First-principles data

According to GGA-PBEsol, ordered CuIn0.5Al0.5Se2 [Aem2] has an enthalpy of formation of -0.47 eV atom⁻¹.
According to r²SCAN, ordered Zr0.5Ti0.5NH [P4mm] has a mean atomic volume of 10.6 A^3/atom.
At the AM05 level, LaBaO [P4/nmm] shows a computed Eg of 0.00 eV.
According to HSE, AlGaNAs [Pmm2] (Pmm2 order with 22% unlike pairs) (remark: doubtful: it includes the strain energy of another functional's geometry) has an energy relative to the Pmm2 ordering with 44% unlike pairs of 1.526 meV per atom.
At the M08-HX level, Zn5HgSTe3Se2 [Pm] shows a computed minimum direct band gap of 3.685 eV.
At the HSE level, AlCu2Ba [R-3m] shows a computed Eg of 0.00 eV.
At the GGA-PBEsol level, AlZr3O [Cmcm] (biaxial ε∥ = +0.5%, (001) plane) shows an electronic DOS in a window of about ±0.2 eV centered on the Fermi energy of 0.567 states/eV per atom, a strain energy per atom of 0.634 meV per atom and an average in-plane stress (tensile positive) of 1.264 GPa.
According to HSE, Si [C2/m] (+1.2% biaxial strain in the (010) plane) has a computed minimum direct band gap of 1.351 eV, a hole effective mass (harmonic mean over directions) of 0.260 m_e, a strain energy per atom of 3.823 meV per atom and an average in-plane stress (tensile positive) of 2.409 GPa. Experimentally, Si (Fd-3m) has a smallest direct gap of 3.35 eV (298 K, unstrained, E0' transition at zone centre). Experimentally, unstrained Si (Fd-3m) has a hole mass of 0.55 m_e.
According to GGA-PBEsol, RbCaSbI6 [P312] has a K0 of 8 GPa.
According to r²SCAN+rVV10, PbMgSe2 [Pmmn] (+3% shear strain between [010] and [100]) has a strain energy per atom of 3.393 meV per atom and a shearing stress (τ) of 1.257 GPa.
At the HSE06+D3 level, C5H5N3S [P-1] shows a volumetric mass density of 1.519 g cm⁻³, a nearest-neighbor distance averaged over all atoms of 1.180 Å, an a of 5.904 Å, a c lattice constant of 7.487 Å and a mean distance between the S site and its first-shell neighbors of 1.663 Å.
According to GGA-PBEsol, V4Ta3 [I4/mmm] has an enthalpy of formation of 0.03 eV atom⁻¹.
At the LDA level, half-Heusler PbPdZr [F-43m] shows a CBM effective mass of 0.51 m_e.
At the AM05 level, NiCo6Ru [P4/mmm] (remark: doubtful: it includes the strain energy of another functional's geometry) shows an enthalpy of formation of 0.13 eV atom⁻¹.
According to vdW-DF-cx, ordered Mg0.5Zn0.5HfPt2 [R-3m] has an electronic DOS in a window of about ±0.2 eV centered on the Fermi energy of 0.490 states/eV per atom.
At the MACE-MPA-0 (machine-learned potential) level, YInTe2 [Cccm] shows an enthalpy of formation of -0.82 eV atom⁻¹.
At the GGA-PBEsol level, PbFe7 [I4/mmm] shows an aggregate shear-wave velocity VS of 2.630 km s⁻¹ and a Debye temperature derived from elastic moduli of 378.6 K.
According to r²SCAN+rVV10, Na2AsGeH [P2_1/m] has a hole effective mass (harmonic mean over directions) of 0.502 m_e.
At the HSE12s level, GaInMgSiO6 [R3] shows a computed minimum direct band gap of 5.251 eV and a hole effective mass (harmonic mean over directions) of 1.666 m_e.
At the EAM (force field) level, Cu2Pt9Ti [P4/mmm] shows a mean atomic volume of 14.4 A^3/atom.
According to LMBJ, α-magnesium sesquicarbide has a CBM effective mass of 0.52 m_e.
At the optB88-vdW level, SnCd3Ag2 [C2/m] shows a mean atomic volume of 21.3 A^3/atom.
According to HSE, Y3Ag4SbO4S4 [I4mm] (remark: doubtful: it includes the strain energy of another functional's geometry) has an enthalpy of formation of -1.73 eV atom⁻¹.
At the HSE level, KMgIrCl6 [P312] shows a computed Eg of 3.86 eV.